PBE run on Sn3Si3C4Ge2 in P3m1, trigonal, at 20 GPa finished: V/N = 14.3 Å^3/atom